Calculated properties

a free-standing (001) film of 6 cation layers cut from tetragonal (P42/nmc) Hf0.5Zr0.5O2, indexed on a 3.6 × 3.6 × 5.2 Å cell, Hf and Zr in alternate planes, with 2 × (O replaced by 2 F) on each face per 26 Å² cell by r2SCAN+rVV10 (remark: not checked against measurements; the film left that phase as it relaxed, and what it became depends on the search) -> cation layer 1 effective coordination number (layers numbered from the surface, mean of top and bottom) 7.6, cation layer 2 effective coordination number (layers numbered from the surface, mean of top and bottom) 6.8, cation layer 3 effective coordination number (layers numbered from the surface, mean of top and bottom) 7.2
a free-standing (001) film of 2 cation layers cut from monoclinic (P21/c) HfO2, in-plane lattice relaxed, with areas as cut, bare by r2SCAN+rVV10 (remark: not checked against measurements; the film left that phase as it relaxed, and what it became depends on the search) -> cation layer 1 effective coordination number (layers numbered from the surface, mean of top and bottom) 4.9
T-phase (P42/nmc) ZrO₂ (101) film with 8 layers of metal ions and vacuum on both sides, indices referred to a 3.6 × 3.6 × 5.2 Å cell, in-plane lattice parameters optimized, as-cut areas used, clean surfaces by r2SCAN+rVV10 (remark: not checked against measurements) -> cation layer 1 effective coordination number (layers numbered from the surface, mean of top and bottom) 6.4, cation layer 2 effective coordination number (layers numbered from the surface, mean of top and bottom) 7.1, cation layer 3 effective coordination number (layers numbered from the surface, mean of top and bottom) 6.9, cation layer 4 effective coordination number (layers numbered from the surface, mean of top and bottom) 6.8